DFT results

| formula | space group | case | method | remark | result |
|---|---|---|---|---|---|
| Ru2Al3 | I4/mmm | S trapped at a vacancy of Al, the lowest of the inequivalent Al sites, S next to 4 Ru and 5 Al | r2SCAN+rVV10 on rescaled r2SCAN geometries | not checked against measurements | binding energy of interstitial sulfur to the vacancy excluding ZPE (positive for attraction) 4.83 eV; Eb(S–vacancy) for interstitial S (positive = bound, incl. r²SCAN ZPE) 4.85 eV |
| TaN | P-62m | S bound to the Ta vacancy, energetically preferred Ta site, 1 Ta and 3 N in the coordination shell of S | r2SCAN meta-GGA | not checked against measurements; the small cell strains the interstitial, raising its energy; includes the vacancy's move to another kind of site | binding energy of interstitial sulfur to the vacancy excluding ZPE (positive for attraction) 2.12 eV; ZPE-corrected binding energy of interstitial sulfur to the vacancy (positive for attraction) 2.16 eV |
| RhSi | Pnma | S bound to the Rh vacancy, S with 4 Si and 1 Rh neighbors | RPBE on rescaled r2SCAN geometries | not checked against measurements | binding energy of interstitial sulfur to the vacancy excluding ZPE (positive for attraction) 3.28 eV; Eb(S–vacancy) for interstitial S (positive = bound, incl. r²SCAN ZPE) 3.31 eV |